DFT results

ordered In0.5Ga0.5S0.5Se0.5 (#31) by DFT-PBEsol (remark: doubtful: it relaxed to a cell whose proportions differ from the given one's by over 8%) -> effective mass of electrons 0.21 m_e
V7Cr (#139) by MACE-MPA-0 (machine-learned potential) (remark: without LO-TO splitting) -> highest-frequency Γ mode without LO–TO splitting 294 cm⁻¹
ordered In0.25Ga0.75P0.25Sb0.75 (#38) by rSCAN (remark: doubtful: the gap is so narrow that the bands may be inverted) -> effective mass of electrons 0.03 m_e
distorted-rutile NbO2 (#88) by DFT-r2SCAN (remark: without LO-TO splitting) -> highest-frequency Γ mode without LO–TO splitting 776 cm⁻¹
YZnIn (#12) by DFT-r2SCAN -> unit-cell parameter a 10.88 Å, b-axis lattice constant 4.577 Å, c 7.313 Å, D_calc 6.604 g/cm³, average nearest-neighbor distance 2.785 Å, β (conventional cell) 132.0 °
Ta4V3CrFe4 (#10) by PET-OMat-S (machine-learned potential) -> enthalpy of formation -0.2 eV atom⁻¹
Sc2MnCuSi4 (#38), under biaxial strain of -2.4% in the (001) plane by CHGNet 0.3.0 (machine-learned potential) -> atomic volume 14 Å^3/atom
Co4Cu5Ni (#10) by PET-OMat-S (machine-learned potential) -> G_VRH 56.81 GPa, Young's modulus E in the Hill approximation 153.4 GPa, Poisson's ratio (Voigt–Reuss–Hill average) 0.350, polycrystalline longitudinal sound velocity 5.245 km/s, v_t (polycrystal) 2.520 km/s, θ_D from elastic constants 375.2 K
MnPdNiGa (#119), under biaxial strain of +2% in the (001) plane by DFT-PBEsol -> unit-cell parameter a 3.891 Å, c 6.893 Å, D_calc 9.220 g/cm³, average nearest-neighbor distance 2.599 Å, shortest bond length from Ga to its first coordination sphere 2.599 Å, distance from gallium to the furthest atom in its first coordination sphere 2.752 Å
BaSrZn2Sn2 (P-3m1), -1.6% biaxial strain in the (0001) plane by MACE-MPA-0 (machine-learned potential) -> total energy per atom referenced to zero strain 3.713 meV atom⁻¹, avg. in-plane stress (+ = tension) -1.321 GPa
ordered NiGe0.5Si0.5 (#129) by PET-OMat-S (machine-learned potential) -> atomic volume 12 Å^3/atom
K3RbZnP2 (#160) by DFT-r2SCAN -> calculated VBM–CBM gap 1.2 eV